{"formula": "trigonal LiCrS2", "sg": "P-3m1", "xc": "r²SCANh", "band gap by r2SCANh [eV]": 2.44, "excess of the least direct gap over the band gap by r2SCANh [eV]": 0.08}